* non-crystalline SiO2 with 4.1 surface OH groups per square nanometer, reaction O-H* + SiMe3(OMe) → O-SiMe3* + MeOH (SiMe3(OMe) = methoxytrimethylsilane), 1.45 nm² slab cell, gas phase at 10 Pa: transition-state theory on r²SCAN+rVV10 (remark: this method missed its lab check on sticking probabilities; one patch of a glass that a learned potential made; the slab has a lower form) Arrhenius activation energy for reaction from the adsorbed state (250 °C) 1.48 eV, log10 of the first-order pre-exponential factor for reaction of the adsorbed species in s⁻¹ at 250 °C 11.5, decadic logarithm of the rate coefficient in s⁻¹ for reaction out of the adsorbed state at 250 °C -2.7, log10 of the back-reaction rate constant in s⁻¹ at 250 °C -1.4, log10 of the reaction probability at 250 °C -11.9
* non-crystalline Al2O3 with 7.2 surface OH groups per square nanometer, reaction O-H* + AlMe3 → O-AlMe2* + CH4 (AlMe3 = trimethylaluminium) at a full inhibitor layer of (dimethylamino)trimethylsilane (bound by SiMe3(NMe2) + H* → SiC3H9* + C2H7N; 2.7 per nm²), 1.11 nm² slab cell, gas phase at 10 Pa: transition-state theory on optB88-vdW//r²SCAN+rVV10 (remark: not checked against measurements; one patch of a glass that a learned potential made; the slab has a lower form; with estimated vibrations) Arrhenius activation energy for reaction from the adsorbed state (250 °C) 0.52 eV, decadic logarithm of the rate coefficient in s⁻¹ for reaction out of the adsorbed state at 250 °C 8.1, log10 of the back-reaction rate constant in s⁻¹ at 250 °C -8.5, Arrhenius activation energy for product desorption into the gas phase at 250 °C 0.11 eV, common logarithm of k_des in s⁻¹ for the volatile product at 250 °C 12.0, log10 of the reaction probability at 250 °C -3.2
* bare W(110) surface, reaction [C4H3N]H* + HfCp(NMe2)3 → [C4H3N]Hf(C5H5)(NMe2)2* + HNMe2 (HfCp(NMe2)3 = (cyclopentadienyl)tris(dimethylamido)hafnium) at a full inhibitor layer of pyrrole (bound by pyrrole → C4H4N* + ½ H2; 4.7 per nm²), less one molecule per cell,, 1.48 nm² slab cell, gas phase at 10 Pa: transition-state theory on optB88-vdW//r²SCAN+rVV10 (remark: not checked against measurements; from a constrained structure, not a true saddle; with estimated vibrations) Arrhenius activation energy for reaction from the adsorbed state (250 °C) 0.67 eV, decadic logarithm of the rate coefficient in s⁻¹ for reaction out of the adsorbed state at 250 °C 1.7, log10 of the back-reaction rate constant in s⁻¹ at 250 °C 10.6, log10 of the reaction probability at 250 °C -5.7
* bare Co(0001) surface, reaction Ru(tmm)(CO)3 → C7H5O3Ru* + H* (by C-H scission; Ru(tmm)(CO)3 = tricarbonyl(trimethylenemethane)ruthenium) at a full inhibitor layer of ethanol (bound by EtOH → C2H5O* + ½ H2; 5.4 per nm²), less one molecule per cell,, 1.47 nm² slab cell, gas phase at 10 Pa: transition-state theory on rev-vdW-DF2//r²SCAN+rVV10 (remark: not checked against measurements; from a constrained structure, not a true saddle; the inhibitors move aside, over an unknown barrier; the reference layer relaxed to a lower form; the top may be a constrained point on the way into the layer; with estimated vibrations) Arrhenius activation energy for reaction from the adsorbed state (250 °C) 0.91 eV, decadic logarithm of the rate coefficient in s⁻¹ for reaction out of the adsorbed state at 250 °C 2.9, log10 of the back-reaction rate constant in s⁻¹ at 250 °C 8.6, log10 of the reaction probability at 250 °C -11.8
* bare Cu(111) surface, reaction [C4H9O3P]H* + Hf(NMe2)4 → [C4H9O3P]Hf(NMe2)3* + HNMe2 (Hf(NMe2)4 = tetrakis(dimethylamido)hafnium) at a full inhibitor layer of butylphosphonic acid (bound by BuPO3H2 → PC4H10O3* + ½ H2; 5.4 per nm²), 1.48 nm² slab cell, gas phase at 10 Pa: transition-state theory on rev-vdW-DF2//r²SCAN+rVV10 (remark: not checked against measurements; from a constrained structure, not a true saddle; with estimated vibrations) Arrhenius activation energy for reaction from the adsorbed state (250 °C) 2.89 eV, decadic logarithm of the rate coefficient in s⁻¹ for reaction out of the adsorbed state at 250 °C -18.0, log10 of the reaction probability at 250 °C -33.5
* amorphous Si3N4 with surface densities of 4.3 NH2 and 4.3 NH per nm², reaction N-H* + HfCp2Cl2 → N-Hf(C5H5)2Cl* + HCl (HfCp2Cl2 = dichlorobis(cyclopentadienyl)hafnium) at a full inhibitor layer of acetylacetone (enol) (bound by Hacac + NH2* → C5H7O2* + NH3; 3.4 per nm²), less one molecule per cell,, 1.16 nm² slab cell, gas phase at 10 Pa: transition-state theory on ωB97M-V//r²SCAN+rVV10 (remark: not checked against measurements; from a constrained structure, not a true saddle; its edge-sharing tetrahedra may be unusually reactive; one patch of a glass that a learned potential made; the products lie above the transition state; the slab has a lower form; with estimated vibrations) Arrhenius activation energy for reaction from the adsorbed state (250 °C) 2.59 eV, decadic logarithm of the rate coefficient in s⁻¹ for reaction out of the adsorbed state at 250 °C -13.6, log10 of the reaction probability at 250 °C -21.6
* non-crystalline HfO2 with 6.7 surface OH groups per square nanometer, reaction HfCl4 → HfCl3* + Cl* at a full inhibitor layer of HCOOH (bound by HCOOH + OH* → CHO2* + H2O; 6.7 per nm²), less one molecule per cell,, 1.19 nm² slab cell, gas phase at 10 Pa: transition-state theory on rev-vdW-DF2//r²SCAN+rVV10 (remark: not checked against measurements; from a constrained structure, not a true saddle; one patch of a glass that a learned potential made; with estimated vibrations) Arrhenius activation energy for reaction from the adsorbed state (250 °C) 1.22 eV, decadic logarithm of the rate coefficient in s⁻¹ for reaction out of the adsorbed state at 250 °C 1.0, log10 of the site-normalized forward reaction rate in s⁻¹ at 250 °C, treating the reaction as irreversible -2.9
* bare TiN(100) slab, reaction Ru(EtCp)(dmpd) → Ru(dmpd)* + EtCp* (Ru(EtCp)(dmpd) = (2,4-dimethylpentadienyl)(ethylcyclopentadienyl)ruthenium) at a full inhibitor layer of aniline (bound by aniline → C6H6N* + ½ H2; 4.5 per nm²), 1.78 nm² slab cell, gas phase at 10 Pa: transition-state theory on r²SCAN+rVV10 (remark: not checked against measurements; a structure isn't fully relaxed; a surface atom is drawn up, over an unknown barrier; from a constrained structure, not a true saddle; its electronic state is in doubt; with estimated vibrations) Arrhenius activation energy for reaction from the adsorbed state (250 °C) 5.42 eV, log10 of the first-order pre-exponential factor for reaction of the adsorbed species in s⁻¹ at 250 °C 13.9, decadic logarithm of the rate coefficient in s⁻¹ for reaction out of the adsorbed state at 250 °C -38.3, log10 of the reaction probability at 250 °C -53.0
* bare Ru(0001), reaction HfCl4 → HfCl3* + Cl* at a full inhibitor layer of benzaldehyde (bound by benzaldehyde → C7H5O* + ½ H2; 2.5 per nm²), less one molecule per cell,, 1.57 nm² cell, gas at 10 Pa: transition-state theory on rev-vdW-DF2//r²SCAN+rVV10 (remark: not checked against measurements; an unconfirmed saddle; the inhibitors move aside, over an unknown barrier; with estimated vibrations) Arrhenius activation energy for reaction from the adsorbed state (250 °C) 0.84 eV, decadic logarithm of the rate coefficient in s⁻¹ for reaction out of the adsorbed state at 250 °C 5.0, log10 of the site-normalized forward reaction rate in s⁻¹ at 250 °C, treating the reaction as irreversible 3.2
* ZnO(0001) (wurtzite, hydroxylated, bridging OH 5.6/nm²), reaction O-H* + Hf(NMe2)4 → O-Hf(NMe2)3* + HNMe2 (Hf(NMe2)4 = tetrakis(dimethylamido)hafnium), 1.08 nm² slab cell, gas phase at 10 Pa: transition-state theory on r²SCAN+rVV10 (remark: this method missed its lab check on sticking probabilities; crowded by its periodic images; includes a rearrangement of the surface; the polar slab has an unscreened field) Arrhenius activation energy for reaction from the adsorbed state (250 °C) 0.47 eV, log10 of the first-order pre-exponential factor for reaction of the adsorbed species in s⁻¹ at 250 °C 12.4, decadic logarithm of the rate coefficient in s⁻¹ for reaction out of the adsorbed state at 250 °C 7.8
* amorphous MoO3 with 4.1 OH/nm² (model of the native oxide on Mo), reaction O-H* + MoCl5 → O-MoCl4* + HCl at a full inhibitor layer of 3-hexyne (bound by hexyne + H* → C6H11*; 2.7 per nm²), 1.46 nm² slab cell, gas phase at 10 Pa: transition-state theory on rev-vdW-DF2//r²SCAN+rVV10 (remark: not checked against measurements; a higher saddle may lie on the way; from a constrained structure, not a true saddle; one patch of a glass that a learned potential made; the products lie above the transition state; with estimated vibrations) Arrhenius activation energy for reaction from the adsorbed state (400 °C) 0.76 eV, decadic logarithm of the rate coefficient in s⁻¹ for reaction out of the adsorbed state at 400 °C 8.5, log10 of the reaction probability at 400 °C -5.7
* hydroxylated m-ZrO2(-111) with 4.5 bridging OH/nm², reaction C4H9S* + H2 → BuSH + H* at a full inhibitor layer of butanethiol (bound by BuSH + OH* → C4H9S* + H2O; 3.0 per nm²), 1.33 nm² slab cell, gas phase at 10 Pa: transition-state theory on r²SCAN+rVV10 (remark: this method missed its lab check on layers' densities and losses; a higher saddle may lie on the way; the reference surface relaxed to a lower form; the surface rearranged as it relaxed) Arrhenius activation energy for reaction from the adsorbed state (250 °C) 0.83 eV, log10 of the first-order pre-exponential factor for reaction of the adsorbed species in s⁻¹ at 250 °C 12.3, decadic logarithm of the rate coefficient in s⁻¹ for reaction out of the adsorbed state at 250 °C 4.3, log10 of the back-reaction rate constant in s⁻¹ at 250 °C 12.5, log10 of the reaction probability at 250 °C -15.2
* Ge(100)-(2×1), with one H on each dimer atom, reaction Ge-H* + BuSH → Ge-SBu* + H2 (BuSH = butanethiol), 1.28 nm² cell, gas at 10 Pa: transition-state theory on optB88-vdW//r²SCAN+rVV10 (remark: r2SCAN+rVV10 missed its lab check on sticking probabilities) Arrhenius activation energy for reaction from the adsorbed state (250 °C) 1.44 eV, decadic logarithm of the rate coefficient in s⁻¹ for reaction out of the adsorbed state at 250 °C -1.7, log10 of the back-reaction rate constant in s⁻¹ at 250 °C -7.8, log10 of the reaction probability at 250 °C -14.5
* disordered RuO2 layer on Ru(0001), with 3.8 OH per nm² (a model of ruthenium's native oxide), reaction O-H* + MoF6 → O-MoF5* + HF, 1.57 nm² cell, gas at 10 Pa: transition-state theory on optB88-vdW//r²SCAN+rVV10 (remark: r2SCAN+rVV10 missed its lab check on sticking probabilities; a higher saddle may lie on the way; a structure isn't fully relaxed; its electronic state is in doubt; one patch of a glass that a learned potential made; the reference surface relaxed to a lower form) Arrhenius activation energy for reaction from the adsorbed state (250 °C) 0.33 eV, decadic logarithm of the rate coefficient in s⁻¹ for reaction out of the adsorbed state at 250 °C 9.8, log10 of the back-reaction rate constant in s⁻¹ at 250 °C 8.4, log10 of the reaction probability at 250 °C 0.0
* bare Mo(110) surface, reaction MoOF4 → MoOF3* + F* at a full inhibitor layer of butanethiol (bound by BuSH → C4H9S* + ½ H2; 5.9 per nm²), 1.54 nm² slab cell, gas phase at 10 Pa: transition-state theory on r²SCAN+rVV10 (remark: not checked against measurements; from a constrained structure, not a true saddle; the adsorbed precursor is ionized, so this holds only at about one per cell; the inhibitors move aside, over an unknown barrier; the top may be a constrained point on the way into the layer; with estimated vibrations) Arrhenius activation energy for reaction from the adsorbed state (400 °C) 1.47 eV, log10 of the first-order pre-exponential factor for reaction of the adsorbed species in s⁻¹ at 400 °C 12.2, decadic logarithm of the rate coefficient in s⁻¹ for reaction out of the adsorbed state at 400 °C 1.2, log10 of the site-normalized forward reaction rate in s⁻¹ at 400 °C, treating the reaction as irreversible -2.1
* clean C54-TiSi2(001) surface, reaction MoO2Cl2 → MoOCl* + O* + Cl* (in which further bonds part too), 1.57 nm² slab cell, gas phase at 10 Pa: transition-state theory on r²SCAN+rVV10 (remark: this method missed its lab check on sticking probabilities; a lower path may exist; other bonds change too; the slab has a lower form; with estimated vibrations) Arrhenius activation energy for reaction from the adsorbed state (250 °C) 0.18 eV, log10 of the first-order pre-exponential factor for reaction of the adsorbed species in s⁻¹ at 250 °C 12.7, decadic logarithm of the rate coefficient in s⁻¹ for reaction out of the adsorbed state at 250 °C 10.9, log10 of the back-reaction rate constant in s⁻¹ at 250 °C 4.1, log10 of the reaction probability at 250 °C 0.0
* native copper oxide modeled as Cu2O(100) with 5.6 bridging OH nm⁻², reaction Ru(tmm)(CO)3 → Ru(tmm)(CO)2* + CO (Ru(tmm)(CO)3 = tricarbonyl(trimethylenemethane)ruthenium) at a full inhibitor layer of aniline (bound by aniline + OH* → C6H6N* + H2O; 4.2 per nm²), less one molecule per cell,, 1.43 nm² slab cell, gas phase at 10 Pa: transition-state theory on optB88-vdW//r²SCAN+rVV10 (remark: not checked against measurements; from a constrained structure, not a true saddle; with estimated vibrations) Arrhenius activation energy for reaction from the adsorbed state (250 °C) 1.91 eV, decadic logarithm of the rate coefficient in s⁻¹ for reaction out of the adsorbed state at 250 °C -6.0, log10 of the back-reaction rate constant in s⁻¹ at 250 °C 12.0, log10 of the reaction probability at 250 °C -16.6
* amorphous Ta2O5 with 4.7 OH per nm², reaction O-H* + Hf(OtBu)4 → O-Hf(OtBu)3* + tBuOH (Hf(OtBu)4 = tetrakis(tert-butoxo)hafnium), 1.27 nm² cell, gas at 10 Pa: transition-state theory on r²SCAN+rVV10 (remark: this method missed its lab check on sticking probabilities; a higher saddle may lie on the way; a lower path may exist; crowded by its periodic images; one patch of a glass that a learned potential made; the slab has a lower form) Arrhenius activation energy for reaction from the adsorbed state (250 °C) 0.08 eV, log10 of the first-order pre-exponential factor for reaction of the adsorbed species in s⁻¹ at 250 °C 11.8, decadic logarithm of the rate coefficient in s⁻¹ for reaction out of the adsorbed state at 250 °C 11.1, log10 of the back-reaction rate constant in s⁻¹ at 250 °C 12.8, log10 of the reaction probability at 250 °C 0.0
* bare Pt(111) surface, reaction [C2H5O]* + Ru(tmm)(CO)3 → [C2H5O]Ru(tmm)(CO)2* + CO (Ru(tmm)(CO)3 = tricarbonyl(trimethylenemethane)ruthenium) at a full inhibitor layer of ethanol (bound by EtOH → C2H5O* + ½ H2; 4.2 per nm²), 1.67 nm² slab cell, gas phase at 10 Pa: transition-state theory on rev-vdW-DF2//r²SCAN+rVV10 (remark: not checked against measurements; an unconfirmed saddle; the reference layer relaxed to a lower form; with estimated vibrations) Arrhenius activation energy for reaction from the adsorbed state (250 °C) 1.60 eV, decadic logarithm of the rate coefficient in s⁻¹ for reaction out of the adsorbed state at 250 °C -3.7, log10 of the back-reaction rate constant in s⁻¹ at 250 °C 9.9, log10 of the reaction probability at 250 °C -18.7
* model native oxide of W: a-WO3, 4.1 OH nm⁻², reaction O-H* + Ru(dmbd)(CO)3 → O-Ru(CO)3(dmbd·H)* (Ru(dmbd)(CO)3 = tricarbonyl(2,3-dimethylbutadiene)ruthenium), 1.46 nm² slab cell, gas phase at 10 Pa: transition-state theory on HSE06-D3(BJ)//r²SCAN+rVV10 (remark: r2SCAN+rVV10 missed its lab check on sticking probabilities; a lower path may exist; one patch of a glass that a learned potential made) Arrhenius activation energy for reaction from the adsorbed state (250 °C) 0.44 eV, decadic logarithm of the rate coefficient in s⁻¹ for reaction out of the adsorbed state at 250 °C 8.6, log10 of the back-reaction rate constant in s⁻¹ at 250 °C 8.3, log10 of the site-normalized forward reaction rate in s⁻¹ at 250 °C, treating the reaction as irreversible 0.1